Task: estimate the PBEsol+DMFT result for platinum-site vanadium in tetragonal PtS (1/16 substitution).
Answer: maximum PM-phase persistent d-shell moment 3.005 Bohr magnetons and instantaneous d-shell moment (maximum over sites) 3.155 Bohr magnetons

Task: estimate the DFT (r2SCAN) result for Sc4P3Se (space group Pm-3m).
Answer: ΔHf -1.8 eV atom⁻¹

Q: What does hybrid DFT (HSE06) give for As substituting for N (site 5 of 8) in InAl7N8 (space group Pm) (1 in 16)?
A: The substitution energy E_sub is 5.4 eV.

Q: What does hybrid DFT (HSE06) give for Zn substituting for Ga in CrGaF4 (space group C2/c) (1 in 6)?
A: The computed largest eigenvalue gap in the neighborhood of the Fermi level is 1.704 eV, the computed HOMO-LUMO gap is 0.282 eV, the M_tot per cell is 19 Bohr magnetons and the maximum site-projected spin moment is 2.976 Bohr magnetons.